Computed values

When the point defect Cd_Sn in alpha-SnS in Pnma (1 out of 16) is calculated with AM05 (remark: doubtful: it includes the strain energy of another functional's geometry), the energy of substitution is 0.5 eV.
When MnCu₃In₄ in I4/mmm is calculated with DFT (r2SCAN) (remark: doubtful: the cell and its end members may not have kept one structure), the excess enthalpy over a mechanical mixture of P4/mmm MnIn and P4/mmm CuIn is -16.55 meV atom⁻¹.
When the neutral point defect Ta_In (next to 6 In and 6 Ta) in TaNbInC in P6̄m2 (simulation box of 32 atoms) is calculated with hybrid DFT (HSE06), the DOS within ~0.4 eV of EF is 0.311 states/eV per atom.
When the neutral point defect Baᵢ in Ba₂MgAu₃Zn₄ in P4̄m2 (simulation box of 30 atoms) is calculated with EV93, the DOS within ~0.4 eV of EF is 0.520 states/eV per atom.
We ran HSE12 on a (112̄0)-oriented film of MgCu₂Se₂ (thickness ≈ 8 Å, indices referred to the ordered cell, Te substituted for the outermost Se) and found that its ionization potential (IP) is 5.1 eV.
We ran DFT (r2SCAN) on the point defect Mo_V in Cd₂InVAs₄ in I4̄ (1 out of 4) and found that its DOS within ~0.4 eV of EF is 0.246 states/eV per atom.
When the point defect Sc_La in LaY₅N₆ in C2/m (1 out of 4) is calculated with PBE0, the calculated largest Eg near the Fermi energy is 1.717 eV and the calculated gap between the highest occupied and lowest unoccupied levels is 1.717 eV.
We ran r²SCAN+rVV10 on Br substituting for Se in Ag2InGaSe2Te2 in C2 (1 in 8) (remark: doubtful: it includes the strain energy of another functional's geometry) and found that its energy of substitution is 0.7 eV.